Calculated properties

[DFT-LDA] B20 manganese monosilicide (space group P2_13, #198), (001) surface, 11.2 Å film: electronic DOS in a window of about ±0.2 eV centered on the Fermi energy = 0.800 states/eV per atom, spin polarization around the Fermi energy = -19.93 %, maximum spin magnetic moment on a single atom = 2.507 μ_B
[DFT-LDA] PdAu4 (space group C2/m): electronic DOS in a window of about ±0.2 eV centered on the Fermi energy = 0.330 states/eV per atom
[DFT-LDA] NiTeSe (space group P3m1, #156), (11-20) surface, 7.4 Å film: electronic DOS in a window of about ±0.2 eV centered on the Fermi energy = 0.634 states/eV per atom
[GGA-PBE] CuNi3Sn2 (space group Immm, #71), (001) surface, 12.8 Å film: electronic DOS in a window of about ±0.2 eV centered on the Fermi energy = 0.748 states/eV per atom
[PBE+D3(BJ)] Ag3Au, (111) film, about 7 Å thick: electronic DOS in a window of about ±0.2 eV centered on the Fermi energy = 0.484 states/eV per atom
[PBE+D3(BJ)] IrAsI (space group P3m1, #156), freestanding sheet, 3 layers: electronic DOS in a window of about ±0.2 eV centered on the Fermi energy = 0.559 states/eV per atom
[rVV10] TiSnSe4 (space group Pmn2_1, #31), freestanding sheet, 4 layers: electronic DOS in a window of about ±0.2 eV centered on the Fermi energy = 0.326 states/eV per atom
[GGA-PBE] L12 NiAu3, (111) surface, 9.1 Å film (remark: doubtful): electronic DOS in a window of about ±0.2 eV centered on the Fermi energy = 0.709 states/eV per atom
[r2SCAN meta-GGA] Sn (space group Fm-3m), (111) surface, 8.4 Å film: electronic DOS in a window of about ±0.2 eV centered on the Fermi energy = 0.437 states/eV per atom
[LDA (VWN)] Li2PdIn (space group F-43m), (110) surface, 8.9 Å film: electronic DOS in a window of about ±0.2 eV centered on the Fermi energy = 0.480 states/eV per atom
[GGA-PBE] ReRh, thin (110)-oriented layer, about 10 Å thick ({100} on the underlying cubic axes), with Pt for the outermost Rh: electronic DOS in a window of about ±0.2 eV centered on the Fermi energy = 1.194 states/eV per atom
[GGA-PBE] zirconium monogermanide (space group P6_3/mmc, #194): electronic DOS in a window of about ±0.2 eV centered on the Fermi energy = 0.364 states/eV per atom, mean Fermi velocity ⟨v_F⟩ = 3.937 10⁵ m/s
[GGA-PBEsol] ZrTiC2 (space group R-3m, #166), (11-20) surface, 4.8 Å film: electronic DOS in a window of about ±0.2 eV centered on the Fermi energy = 0.515 states/eV per atom
[rev-vdW-DF2] CoNiSi2 (space group Pmc2_1, #26): electronic DOS in a window of about ±0.2 eV centered on the Fermi energy = 0.329 states/eV per atom
[vdW-DF-cx] LiLaSb2 (space group P4/nmm, #129), (100) surface, 4.3 Å film (remark: doubtful): electronic DOS in a window of about ±0.2 eV centered on the Fermi energy = 0.395 states/eV per atom
[GGA-PBEsol] TaP (space group P-6m2): electronic DOS in a window of about ±0.2 eV centered on the Fermi energy = 0.155 states/eV per atom